First-principles data

We ran DD-r2SCAN on Co on Zr's site in monoclinic ZrO2 in P21/c (net spin 4 μB at charge +1 and 5 μB at charge 0) (remark: the same atoms are lower as another defect; the spin is unsure) and found that its mass-weighted atomic displacement between the relaxed +1 and 0 charge states is 1.95 amu^½ Å and its maximum ionic displacement between the +1 and 0 charge states is 0.18 Å.
When Mg on Si's site next to interstitial H in alpha-quartz SiO2 in P3221 (net spin 1 μB at charge +2 and 0 μB at charge +1) is calculated with DFT-HSE06 (remark: it has rearranged away from the named sites; the same atoms are lower as another defect), the mass-weighted atomic displacement between the relaxed +2 and +1 charge states is 2.61 amu^½ Å and the maximum ionic displacement between the +2 and +1 charge states is 0.27 Å.
When substitutional Sb on the N site in β-silicon nitride in P6₃/m, hexagonal (on the N site with 3 Si neighbours at a mean 1.74 Å, net spin 1 μB at charge -3 and 0 μB at charge -4) is calculated with HISS (remark: it has rearranged away from the named sites; one charge is never the lowest (negative U); an unsure charge correction), the mass-weighted atomic displacement between the relaxed -3 and -4 charge states is 3.88 amu^½ Å and the maximum ionic displacement between the -3 and -4 charge states is 0.29 Å.
When substitutional F on the O site in monoclinic hafnium oxide (on the O site with 3 Hf neighbours at a mean 2.08 Å, net spin 1 μB at charge 0 and 0 μB at charge -1) is calculated with DFT-HSE06, the mass-weighted atomic displacement between the relaxed 0 and -1 charge states is 2.21 amu^½ Å and the maximum ionic displacement between the 0 and -1 charge states is 0.13 Å.
When a Ga-vacancy complex (Ga_Si–V_Si) in diamond cubic silicon (net spin 0 μB at charge +1 and 1 μB at charge 0) is calculated with DD-r2SCAN, the mass-weighted atomic displacement between the relaxed +1 and 0 charge states is 2.73 amu^½ Å and the maximum ionic displacement between the +1 and 0 charge states is 0.27 Å.
When W in an interstitial position in 4H-silicon carbide in P6₃mc, hexagonal (net spin 1 μB at charge +3 and 0 μB at charge +2) is calculated with DD-r2SCAN, the mass-weighted atomic displacement between the relaxed +3 and +2 charge states is 1.80 amu^½ Å and the maximum ionic displacement between the +3 and +2 charge states is 0.12 Å.
We ran DFT-HSE06 on substitutional Ge on the Al site in wurtzite aluminum nitride in P6₃mc, hexagonal (net spin 0 μB at charge +1 and 1 μB at charge 0) (remark: one charge is never the lowest (negative U)) and found that its mass-weighted atomic displacement between the relaxed +1 and 0 charge states is 2.31 amu^½ Å and its maximum ionic displacement between the +1 and 0 charge states is 0.19 Å.
When a Ga-on-N antisite in α-gallium nitride (net spin 0 μB at charge +4 and 1 μB at charge +3) is calculated with DD-r2SCAN (remark: one charge is never the lowest (negative U)), the mass-weighted atomic displacement between the relaxed +4 and +3 charge states is 2.66 amu^½ Å and the maximum ionic displacement between the +4 and +3 charge states is 0.18 Å.
When a-HfO₂/a-In₂O₃ interface with a nearby oxygen vacancy (0.3 Å into the amorphous In2O3 from interface 2, at a site bonded to 2 Hf + 2 In) is calculated with DFT-HSE06 (remark: one site in one model; one charge is only metastable; the defect moves or rebonds away from this site; not converged with the cell's size; a lower structure may be missing; this method missed its lab check; includes rebonding), the ΔQ between the relaxed geometries of charge states +2 and 0 is 21.7 amu^½ Å.
We ran DFT-r2SCAN on Ag on Ga's site in InGaZnO4 in P2/m (with its cations ordered, net spin 0 μB at charge 0 and 1 μB at charge -1) and found that its mass-weighted atomic displacement between the relaxed 0 and -1 charge states is 1.64 amu^½ Å and its maximum ionic displacement between the 0 and -1 charge states is 0.13 Å.
We ran DFT-HSE06 on a-SiO₂/a-InGaZnO₄ interface with a nearby oxygen vacancy (5.6 Å into the amorphous SiO2 from interface 2, at a site bonded to 2 Si) (remark: one site in one model; not converged with the cell's size; this method missed its lab check; includes rebonding) and found that its ΔQ between the relaxed geometries of charge states +2 and 0 is 18.3 amu^½ Å.
When interstitial C in beta-Ga2O3 in C2/m (net spin 1 μB at charge +3 and 0 μB at charge +2, in a metastable form at charge +2) is calculated with DFT-HSE06 (remark: one charge is never the lowest (negative U)), the mass-weighted atomic displacement between the relaxed +3 and +2 charge states is 5.39 amu^½ Å and the maximum ionic displacement between the +3 and +2 charge states is 0.63 Å.
We ran DFT-HSE06 on a-HfO₂/a-InGaZnO₄ interface with a nearby oxygen vacancy (5.2 Å into the amorphous InGaZnO4 from interface 2, at a site bonded to 1 Ga + 2 In) (remark: one site in one model; one charge is only metastable; the glass itself may hold the carrier; includes a wider rearrangement of the stack; not converged with the cell's size; a lower structure may be missing; this method missed its lab check; includes rebonding) and found that its ΔQ between the relaxed geometries of charge states +2 and 0 is 23.6 amu^½ Å.
When B on Ge's site next to a vacancy of Si in zinc-blende SiGe in F-43m (an ordered alloy, net spin 0 μB at charge +1 and 1 μB at charge 0) is calculated with DFT-r2SCAN (remark: one charge would lose its carrier to a band), the mass-weighted atomic displacement between the relaxed +1 and 0 charge states is 2.58 amu^½ Å and the maximum ionic displacement between the +1 and 0 charge states is 0.17 Å.
We ran DFT-HSE06 on Ru on C's site in C in Fd-3m (net spin 1 μB at charge +1 and 0 μB at charge 0) and found that its mass-weighted atomic displacement between the relaxed +1 and 0 charge states is 0.23 amu^½ Å and its maximum ionic displacement between the +1 and 0 charge states is 0.02 Å.